First-principles data

r2SCAN meta-GGA predicts that Hf4CuZn (No. 123) has a g(EF) of 0.57 per eV per atom.
r2SCAN meta-GGA gives FeIr2 (No. 164) a g(EF) of 1.10 per eV per atom.
r2SCAN meta-GGA predicts that Sc3MgN (No. 8) has a g(EF) of 0.72 per eV per atom.
r²SCAN+rVV10 predicts that Co2TiSe3 (No. 11) has a g(EF) of 0.31 per eV per atom.
r2SCAN meta-GGA predicts that TiFe14Ga (No. 65) has a g(EF) of 0.55 per eV per atom.
r2SCAN meta-GGA gives Ba3Mg7In2 (No. 10) a g(EF) of 0.62 per eV per atom.
r2SCAN meta-GGA gives lanthanum dialuminide (No. 74) a g(EF) of 0.67 per eV per atom.
r2SCAN meta-GGA predicts that MgNi3Sn2 (No. 191) has a g(EF) of 0.65 per eV per atom.
r2SCAN meta-GGA predicts that HfCu5Zn7 (Imm2) has a g(EF) of 0.42 per eV per atom.
r2SCAN meta-GGA gives Y2FeCoSi2 (No. 115) a g(EF) of 0.52 per eV per atom.
r2SCAN meta-GGA predicts that Ba2Pt4CuIn3 (P-4m2) has a g(EF) of 0.48 per eV per atom.
r2SCAN meta-GGA predicts that chromium disulfide (No. 227) has a g(EF) of 0.81 per eV per atom.
r2SCAN meta-GGA gives Mg2Rh2Si (No. 127) a g(EF) of 0.43 per eV per atom.
r2SCAN meta-GGA gives Hf4ZrCu (P4/mmm) a g(EF) of 0.95 per eV per atom.
r2SCAN meta-GGA gives V6CrSi (No. 38) a g(EF) of 0.89 per eV per atom.
r2SCAN meta-GGA predicts that TaCoGe (Pnma) has a g(EF) of 0.22 per eV per atom.
r2SCAN meta-GGA gives LaAuIn2 (No. 139) a g(EF) of 0.48 per eV per atom.
r²SCAN+rVV10 predicts that WMo2Te4S2 (P3m1) has a g(EF) of 0.059 per eV per atom.
r²SCAN+rVV10 gives LaTe2S (Cmcm) a g(EF) of 0.16 per eV per atom.
r2SCAN meta-GGA predicts that Ti2Ni9Rh (No. 123) has a g(EF) of 0.73 per eV per atom.
r²SCAN+rVV10 predicts that CsReCl6 (C2/c) has a g(EF) of 0.63 per eV per atom.
r2SCAN meta-GGA predicts that MoMnCo6 (Pmm2) has a g(EF) of 0.83 per eV per atom.
r2SCAN meta-GGA predicts that Zr5MoRh4 (P4/mmm) has a g(EF) of 0.68 per eV per atom.
r2SCAN meta-GGA gives CaIrPN (No. 129) a g(EF) of 0.15 per eV per atom.
r2SCAN meta-GGA predicts that CaFe2Si2 (No. 139) has a g(EF) of 0.37 per eV per atom.
r²SCAN+rVV10 gives Ba3PI2 (C2/m) a g(EF) of 0.41 per eV per atom.
r2SCAN meta-GGA predicts that Hf4TlInC2 (No. 187) has a g(EF) of 0.23 per eV per atom.
r2SCAN meta-GGA predicts that Y4Rh7Bi6 (No. 229) has a g(EF) of 0.47 per eV per atom.
r²SCAN+rVV10 gives Pd2VTe3 (No. 11) a g(EF) of 0.53 per eV per atom.
r2SCAN meta-GGA gives NiPd3Ge2 (No. 72) a g(EF) of 0.16 per eV per atom.
r2SCAN meta-GGA predicts that Hf8Zr3 (R-3m) has a g(EF) of 1.37 per eV per atom.
r²SCAN+rVV10 predicts that RbLi2Au2Sb2 (No. 166) has a g(EF) of 0.16 per eV per atom.